DFT results

LAK on r2SCAN geometries gives β-phase Ga2O3 (C2/m) doped on Ga sites to Si/(Si + Ga) = 2.5 at.% (9.5×10²⁰ Si atoms/cm³) (r2SCAN cell dimensions of the dopant-free crystal, periodic neutral dopants on 4-coordinate sites with O ligands, spin-orbit effects excluded) (remark: the same calculation in HSE06 missed its lab check) a m_opt,a of the pristine host under rigid-band electron doping to the same carrier concentration of 0.436 mₑ, a conductivity effective mass along b for the undoped host with rigid bands filled to the same electron concentration of 0.425 mₑ and an electron optical effective mass perpendicular to both a and b from the rigid bands of the pristine host at equal carrier density of 0.419 mₑ.
TASK on r2SCAN geometries gives β-phase Ga2O3 (C2/m) doped on Ga sites to Hf/(Hf + Ga) = 1.67 at.% (6.3×10²⁰ Hf atoms/cm³) (r2SCAN cell dimensions of the dopant-free crystal, periodic neutral dopants on 6-coordinate sites with O ligands, spin-orbit effects excluded) (remark: the same calculation in HSE06 missed its lab check) a m_opt,a of the pristine host under rigid-band electron doping to the same carrier concentration of 0.421 mₑ, a conductivity effective mass along b for the undoped host with rigid bands filled to the same electron concentration of 0.403 mₑ and an electron optical effective mass perpendicular to both a and b from the rigid bands of the pristine host at equal carrier density of 0.396 mₑ.
LAK on r2SCAN geometries predicts that monoclinic β-Ga2O3 (C2/m) with 2.78% of the O atoms replaced by I (1.6×10²¹ cm⁻³) (periodic array of neutral dopants, site beside 3 Ga (1 of them tetrahedral), at the undoped r2SCAN lattice, no spin-orbit coupling) (remark: the same calculation in HSE06 missed its lab check; forms that distort the whole host were lower) has a m_opt,a of the pristine host under rigid-band electron doping to the same carrier concentration of 0.498 mₑ, a conductivity effective mass along b for the undoped host with rigid bands filled to the same electron concentration of 0.478 mₑ and an electron optical effective mass perpendicular to both a and b from the rigid bands of the pristine host at equal carrier density of 0.475 mₑ.
DFT-r2SCAN gives β-phase Ga2O3 (C2/m) doped on Ga sites to W/(W + Ga) = 2.5 at.% (9.5×10²⁰ W atoms/cm³) (r2SCAN cell dimensions of the dopant-free crystal, periodic neutral dopants on 6-coordinate sites with O ligands, spin-orbit effects excluded) (remark: the same calculation in HSE06 missed its lab check; dopant states pin the Fermi level, so the carrier count is an estimate) a m_opt,a of the pristine host under rigid-band electron doping to the same carrier concentration of 0.325 mₑ, a conductivity effective mass along b for the undoped host with rigid bands filled to the same electron concentration of 0.324 mₑ and an electron optical effective mass perpendicular to both a and b from the rigid bands of the pristine host at equal carrier density of 0.312 mₑ.
TASK on r2SCAN geometries gives β-phase Ga2O3 (C2/m) doped on Ga sites to Si/(Si + Ga) = 1.67 at.% (6.3×10²⁰ Si atoms/cm³) (r2SCAN cell dimensions of the dopant-free crystal, periodic neutral dopants on 4-coordinate sites with O ligands, spin-orbit effects excluded) (remark: the same calculation in HSE06 missed its lab check) a m_opt,a of the pristine host under rigid-band electron doping to the same carrier concentration of 0.421 mₑ, a conductivity effective mass along b for the undoped host with rigid bands filled to the same electron concentration of 0.403 mₑ and an electron optical effective mass perpendicular to both a and b from the rigid bands of the pristine host at equal carrier density of 0.396 mₑ.
HSE06 on r2SCAN geometries predicts that monoclinic β-Ga2O3 (C2/m) with 2.78% of the O atoms replaced by F (1.6×10²¹ cm⁻³) (neutral dopants periodically arranged on Cs sites adjoining 3 Ga (including 1 tetrahedral), undoped lattice constants from r2SCAN, SOC omitted) (remark: this method missed its lab check; another form is close in energy, and other methods may prefer it) has a m_opt,a of the pristine host under rigid-band electron doping to the same carrier concentration of 0.482 mₑ, a conductivity effective mass along b for the undoped host with rigid bands filled to the same electron concentration of 0.460 mₑ and an electron optical effective mass perpendicular to both a and b from the rigid bands of the pristine host at equal carrier density of 0.457 mₑ.
DFT-r2SCAN gives β-phase Ga2O3 (C2/m) doped on Ga sites to Hf/(Hf + Ga) = 2.5 at.% (9.5×10²⁰ Hf atoms/cm³) (r2SCAN cell dimensions of the dopant-free crystal, periodic neutral dopants on 6-coordinate sites with O ligands, spin-orbit effects excluded) (remark: the same calculation in HSE06 missed its lab check) a m_opt,a of the pristine host under rigid-band electron doping to the same carrier concentration of 0.436 mₑ, a conductivity effective mass along b for the undoped host with rigid bands filled to the same electron concentration of 0.424 mₑ and an electron optical effective mass perpendicular to both a and b from the rigid bands of the pristine host at equal carrier density of 0.417 mₑ.
TASK on r2SCAN geometries predicts that β-Ga2O3 (C2/m) with Zr on 8.33% of the Ga sites (3.2×10²¹ cm⁻³) (periodic array of neutral dopants, site beside 6 O, at the undoped r2SCAN lattice, no spin-orbit coupling) (remark: the same calculation in HSE06 missed its lab check; dopant states pin the Fermi level, so the carrier count is an estimate) has a m_opt,a of the pristine host under rigid-band electron doping to the same carrier concentration of 0.595 mₑ, a conductivity effective mass along b for the undoped host with rigid bands filled to the same electron concentration of 0.544 mₑ and an electron optical effective mass perpendicular to both a and b from the rigid bands of the pristine host at equal carrier density of 0.547 mₑ.
LAK on r2SCAN geometries gives β-Ga2O3 (C2/m) with Hf on 4.17% of the Ga sites (1.6×10²¹ cm⁻³) (periodic array of neutral dopants, site beside 6 O, at the undoped r2SCAN lattice, site symmetry m, no spin-orbit coupling) (remark: the same calculation in HSE06 missed its lab check) a m_opt,a of the pristine host under rigid-band electron doping to the same carrier concentration of 0.498 mₑ, a conductivity effective mass along b for the undoped host with rigid bands filled to the same electron concentration of 0.478 mₑ and an electron optical effective mass perpendicular to both a and b from the rigid bands of the pristine host at equal carrier density of 0.475 mₑ.
DFT-r2SCAN gives monoclinic β-Ga2O3 (C2/m) with 4.17% of the Ga atoms replaced by Zr (1.6×10²¹ cm⁻³) (r2SCAN cell dimensions of the dopant-free crystal, periodic neutral dopants on 6-coordinate sites with O ligands, local point group m, spin-orbit effects excluded) (remark: the same calculation in HSE06 missed its lab check) a m_opt,a of the pristine host under rigid-band electron doping to the same carrier concentration of 0.501 mₑ, a conductivity effective mass along b for the undoped host with rigid bands filled to the same electron concentration of 0.479 mₑ and an electron optical effective mass perpendicular to both a and b from the rigid bands of the pristine host at equal carrier density of 0.475 mₑ.
DFT-r2SCAN predicts that monoclinic β-Ga2O3 (C2/m) with 2.78% of the O atoms replaced by H (1.6×10²¹ cm⁻³) (neutral dopants periodically arranged on Cs sites adjoining 3 Ga (including 1 tetrahedral), undoped lattice constants from r2SCAN, SOC omitted) (remark: the same calculation in HSE06 missed its lab check; another form is close in energy, and other methods may prefer it) has a m_opt,a of the pristine host under rigid-band electron doping to the same carrier concentration of 0.501 mₑ, a conductivity effective mass along b for the undoped host with rigid bands filled to the same electron concentration of 0.479 mₑ and an electron optical effective mass perpendicular to both a and b from the rigid bands of the pristine host at equal carrier density of 0.475 mₑ.
DFT-r2SCAN gives β-phase Ga2O3 (C2/m) doped on Ga sites to Sn/(Sn + Ga) = 1.67 at.% (6.3×10²⁰ Sn atoms/cm³) (r2SCAN cell dimensions of the dopant-free crystal, periodic neutral dopants on 6-coordinate sites with O ligands, local point group m, spin-orbit effects excluded) (remark: the same calculation in HSE06 missed its lab check) a m_opt,a of the pristine host under rigid-band electron doping to the same carrier concentration of 0.398 mₑ, a conductivity effective mass along b for the undoped host with rigid bands filled to the same electron concentration of 0.391 mₑ and an electron optical effective mass perpendicular to both a and b from the rigid bands of the pristine host at equal carrier density of 0.382 mₑ.